Calculations on a (110) slab of orthorhombic NiPt₃ [Pmmm, #47] (6.6 Å film) with r²SCAN yield a work function φ of 5.39 eV.
With GGA-PBEsol, we obtain for a neutral La-on-Cu antisite in MgLaCu2Ga2 [C2/m] (24-atom cell) (remark: doubtful: it relaxed to a cell whose proportions differ from the given one's by over 8%) an average DOS within approximately ±0.4 eV of the Fermi level of 0.490 states/eV per atom.